hexagonal NaMg5 [P6/mmm]; DFT (r2SCAN) (remark: without LO-TO splitting); top optical phonon 312 cm-1
rhombohedral SrLi2Au2Al2 [R-3m]; PET-OMat-S (machine-learned potential) (remark: without LO-TO splitting); top optical phonon 337 cm-1
monoclinic ScBr2I [C2/m]; MACE-MPA-0+D3(BJ) (machine-learned potential) (remark: without LO-TO splitting); top optical phonon 284 cm-1
Cu7Au2 [P-31m]; DFT-PBEsol (remark: without LO-TO splitting); top optical phonon 239 cm-1
AlNbF8 [Amm2]; PET-MAD-S 1.6+D3(BJ) (machine-learned potential) (remark: without LO-TO splitting); top optical phonon 863 cm-1
trigonal ZnHgSSe [P3m1]; DFT-PBEsol (remark: without LO-TO splitting); top optical phonon 296 cm-1
Ti2Mn3Al [Cmmm]; PET-OMat-S (machine-learned potential) (remark: without LO-TO splitting); top optical phonon 371 cm-1
CsTlVF2Br4 [I-4m2]; SevenNet-0 (machine-learned potential) (remark: without LO-TO splitting); top optical phonon 636 cm-1
trigonal LaTaN2O [P3221]; DFT-PBEsol (remark: without LO-TO splitting); top optical phonon 923 cm-1
rhombohedral Ti2Cr2C3 [R3m]; MACE-MPA-0 (machine-learned potential) (remark: without LO-TO splitting); top optical phonon 571 cm-1
cubic Ni8N [Fm-3m]; MACE-MPA-0 (machine-learned potential) (remark: without LO-TO splitting); top optical phonon 574 cm-1
tetragonal TaIr8 [I4/mmm]; MACE-MPA-0 (machine-learned potential) (remark: without LO-TO splitting); top optical phonon 177 cm-1
NaLaTi2O6 [P4/mmm]; MACE-MPA-0 (machine-learned potential) (remark: without LO-TO splitting); top optical phonon 781 cm-1
cubic NbAu7 [Fm-3m]; PET-OMat-S (machine-learned potential) (remark: without LO-TO splitting); top optical phonon 153 cm-1
tetragonal Mg2Cd3S4Se [I-4m2]; DFT-PBEsol (remark: without LO-TO splitting); top optical phonon 358 cm-1
Al4P2AsSb [P3m1]; optPBE-vdW (remark: without LO-TO splitting); top optical phonon 418 cm-1
tetragonal MnFe5Ni2 [I4/mmm]; MEAM (force field) (remark: without LO-TO splitting); top optical phonon 284 cm-1
TiCoGe [P63mc]; DFT-PBEsol (remark: without LO-TO splitting); top optical phonon 285 cm-1
V3Te4 [R-3]; DFT (r2SCAN) (remark: without LO-TO splitting); top optical phonon 278 cm-1
RuAsS [P21]; PET-OMat-S (machine-learned potential) (remark: without LO-TO splitting); top optical phonon 427 cm-1
Ti3Co4Ag [R-3m]; PET-OMat-S (machine-learned potential) (remark: without LO-TO splitting); top optical phonon 289 cm-1
U2RhC2 [I4/mmm]; DFT-PBEsol (remark: without LO-TO splitting); top optical phonon 616 cm-1
rhombohedral Ag6Co [R-3]; EAM (force field) (remark: without LO-TO splitting); top optical phonon 177 cm-1
orthorhombic ordered Cs0.2Na0.8Cl [Immm]; PET-OMAD-S+D3(BJ) (machine-learned potential) (remark: without LO-TO splitting); top optical phonon 237 cm-1